* glassy Ta2O5, reaction Ta-O + CH3OH → Ta-OCH3 + H-O of one molecule with one Ta-O bond, transition state for attack on a representative 1.84 Å Ta–O bond, attacked Ta coordinated by 6 O, leaving O by 2 Ta at 145° to that bond: r2SCAN+rVV10 (remark: a learned potential made the glass; other bonds change too; the attacked bond doesn't fully break; a higher saddle may lie on the way; the search may have missed a lower form) leaving-group distance d(Ta–O_lg) at the attacked Ta 2.06 Å, Ta(attacked)–O(molecule) distance 2.50 Å, O–H distance (O from the molecule, H the transferred atom) 1.49 Å, r(leaving O···transferred H) 1.02 Å